## InGaZnO₄ (IGZO) in P2/m, vacancy on the Ga sublattice (V_Ga), ordered cations, spin moment of 1 μB in the -2 charge state and 0 μB in the -3 charge state
DD-r²SCAN results
remark: one charge is never the lowest (negative U); the same atoms are lower as another defect
mass-weighted displacement ΔQ between charge states -2 and -3: 3.62 amu^½ Å
largest atomic displacement between the -2 and -3 charge states: 0.19 angstrom